Simulation summary

Task: estimate the spin-polarized r2SCAN+rVV10 on geometries relaxed without spin result for (001)-oriented polar orthorhombic Hf0.5Zr0.5O2 (space group Pca2_1) between short-circuited titanium-terminated TiN(111) electrodes (8 cation planes thick, ordered alloy, rock-salt TiN strained to fit the film, abrupt single-domain model, polarization counted from cubic fluorite, with 1/2 F added for each outermost cation at its top interface, at the top electrode) (remark: the same calculation in r2SCAN+rVV10 missed its lab check; sensitive to spin; includes any change in the interface's bonding).
Answer: ferroelectric modulation of the electron barrier height (polarisation away from minus towards the electrode) -0.13 eV

Q: What does PBEsol with a finer k-mesh on r2SCAN+rVV10 geometries give for the Mo(110)/w-Al0.67Sc0.33N(0001)/Mo(110) capacitor in short circuit (8 cation planes thick, ordered alloy with zigzag chains of the rarer cation, bcc Mo strained to fit the film, abrupt single-domain model, with Al in place of the metal of the electrode's first plane at its top interface, at the top electrode) (remark: the same calculation in r2SCAN+rVV10 missed its lab check; an electrode reconstructed; includes any change in the interface's bonding)?
A: The ferroelectric modulation of the electron barrier height (polarisation away from minus towards the electrode) is -0.58 eV.

Task: estimate the PBEsol on r2SCAN+rVV10 geometries result for an MFM capacitor at V = 0 (film: Pca21 ZrO2 (001), both electrodes: Mo (110)) (8 cation planes thick, bcc Mo strained to fit the film, abrupt single-domain model, polarization counted from cubic fluorite, with 1 O added for each outermost cation at its top interface, at the top electrode) (remark: the same calculation in r2SCAN+rVV10 missed its lab check; includes any change in the interface's bonding).
Answer: ferroelectric modulation of the electron barrier height (polarisation away from minus towards the electrode) 0.19 eV

Task: estimate the r2SCAN+rVV10 result for (001)-oriented polar orthorhombic ZrO2 (space group Pca2_1) between short-circuited hafnium-terminated HfN(111) electrodes (8 cation layers thick, HfN (NaCl structure) strained to the film's in-plane lattice, single-domain state, abrupt interfaces, polarization zero at cubic fluorite) (remark: this method missed its lab check; a band edge is near the Fermi level in r2SCAN+rVV10, so carriers may spill into the film; electrons in the film probably pin an interface's barrier; includes any change in the interface's bonding).
Answer: ferroelectric modulation of the electron barrier height (polarisation away from minus towards the electrode) 0.76 eV

Q: What does r2SCAN+rVV10 give for a shorted Hf0.5Zr0.5O2-based FeCAP (Pca21 phase, (111) orientation) with Ir(111) electrodes (6 cation planes thick, ordered alloy, fcc Ir strained to fit the film, abrupt single-domain model, polarization counted from cubic fluorite, with 1/2 H added for each outermost cation at its top interface, at the bottom electrode) (remark: this method missed its lab check; includes any change in the interface's bonding)?
A: The ferroelectric modulation of the electron barrier height (polarisation away from minus towards the electrode) is -0.19 eV and the λ_eff is -0.025 Å.

Q: What does PBEsol on r2SCAN+rVV10 geometries give for an MFM capacitor at V = 0 (film: Pca21 HfO2 (111), both electrodes: Ru (0001)) (t = 8 cation layers, hcp Ru strained to film, monodomain, abrupt interfaces, P = 0 for cubic fluorite) (remark: the same calculation in r2SCAN+rVV10 missed its lab check; includes any change in the interface's bonding)?
A: The ferroelectric modulation of the electron barrier height (polarisation away from minus towards the electrode) is -0.22 eV.

Q: What does TASK on r2SCAN+rVV10 geometries give for a shorted Hf0.5Zr0.5O2-based FeCAP (Pca21 phase, (111) orientation) with Pt(111) electrodes (6 cation planes thick, ordered alloy, fcc Pt strained to fit the film, abrupt single-domain model, polarization counted from cubic fluorite, with Ta in place of all the outermost cations and 1/2 O added for each outermost cation at its top interface, at the bottom electrode) (remark: the same calculation in r2SCAN+rVV10 missed its lab check; an electrode reconstructed; includes any change in the interface's bonding)?
A: The ferroelectric modulation of the electron barrier height (polarisation away from minus towards the electrode) is -0.07 eV.

Task: estimate the LDA on r2SCAN+rVV10 geometries result for the Pt(111)/w-Al0.67Sc0.33N(0001)/Pt(111) capacitor in short circuit (8 cation planes thick, ordered alloy with zigzag chains of the rarer cation, fcc Pt strained to fit the film, abrupt single-domain model, with Sc in place of all the outermost cations at its top interface, at the bottom electrode) (remark: the same calculation in r2SCAN+rVV10 missed its lab check; a band edge may be pinned at the Fermi level; includes any change in the interface's bonding).
Answer: ferroelectric modulation of the electron barrier height (polarisation away from minus towards the electrode) -0.12 eV

Task: estimate the PBEsol with a finer k-mesh on r2SCAN+rVV10 geometries result for a shorted capacitor of polar (Pca21) HfO2 (001) between Ir(111) electrodes (8 cation planes thick, fcc Ir strained to fit the film, abrupt single-domain model, polarization counted from cubic fluorite) (remark: the same calculation in r2SCAN+rVV10 missed its lab check; the electrode is strained by up to 6.4%; includes any change in the interface's bonding).
Answer: ferroelectric modulation of the electron barrier height (polarisation away from minus towards the electrode) -0.30 eV

Task: estimate the PBEsol with a finer k-mesh on r2SCAN+rVV10 geometries result for a short-circuited WN(0001)/Ga0.67Sc0.33N(0001)/WN(0001) capacitor with a wurtzite film and W-terminated electrodes (8 cation layers, ordered alloy with the minority cation in zigzag chains, NiAs-structure WN electrodes strained to the film's in-plane lattice, single domain) (remark: the same calculation in r2SCAN+rVV10 missed its lab check; an interface reacted; includes any change in the interface's bonding).
Answer: ferroelectric modulation of the electron barrier height (polarisation away from minus towards the electrode) -0.01 eV

Task: estimate the PBEsol with a finer k-mesh on r2SCAN+rVV10 geometries result for a shorted capacitor of wurtzite Al0.67Sc0.33N (0001) on Ti-ended TiN(111) and under W(110) (8 cation planes thick, ordered alloy with zigzag chains of the rarer cation, rock-salt TiN and bcc W strained to fit the film, abrupt single-domain model, at the bottom electrode) (remark: the same calculation in r2SCAN+rVV10 missed its lab check; the bottom electrode is strained by up to 5.6%; includes any change in the interface's bonding).
Answer: ferroelectric modulation of the electron barrier height (polarisation away from minus towards the electrode) -0.99 eV

Q: What does LDA on r2SCAN+rVV10 geometries give for a shorted capacitor of wurtzite ZnO (0001) between Hf-ended HfN(111) electrodes (8 cation planes thick, rock-salt HfN strained to fit the film, single domain) (remark: the same calculation in r2SCAN+rVV10 missed its lab check; an interface reacted; sensitive to the k-mesh; a band edge is near the Fermi level in r2SCAN+rVV10, so carriers may spill into the film; includes any change in the interface's bonding)?
A: The ferroelectric modulation of the electron barrier height (polarisation away from minus towards the electrode) is 0.15 eV.